First-principles data

We ran r2SCAN+rVV10 on BaPbOTe in Pnma and found that its volume is 29 Å³ per atom.
We ran r2SCAN on Cd₃SbO₄(BO₃) in Pna2₁ and found that its net magnetic moment is 0.0 μB per atom.